Calculated properties

Within DD-PBE0 on HSE06 geometries, a Si–O defect pair (Si_Al–O_N) in wurtzite aluminum nitride (space group P63mc) (charge -1, spin 1/2, about Cs symmetry, nucleus: Al with 1 O at 1.82 Å and 3 N at 1.90 to 1.98 Å, 2.87 Å from the atom with the most spin, mean of 2 alike) (remark: the isotropic part lacks core polarization) is found to have a ²⁷Al isotropic hyperfine coupling constant of 77.6 MHz and an axial part b of the aluminum-27 hyperfine interaction (A∥ = A_iso + 2b) of 10.6 MHz.